DFT results

crystal  space group  theory  result
La6PtBi2  P-62m  r²SCAN+rVV10  electrons per atom (filled shells, La 5d) 2.2; band centre from the Fermi level (filled shells, La 5d) -1.60 eV; electrons per atom (filled shells, La 4f) 0.1; band centre from the Fermi level (filled shells, La 4f) -1.42 eV; electrons per atom (filled shells, Pt 5d) 8.8; band centre from the Fermi level (filled shells, Pt 5d) -3.55 eV
La2TiPt4Si3  P-4m2  r2SCAN  electrons per atom (filled shells, Pt 5d) 8.9; band centre from the Fermi level (filled shells, Pt 5d) -4.20 eV; electrons per atom (filled shells, Si 3p) 2.9; band centre from the Fermi level (filled shells, Si 3p) -3.84 eV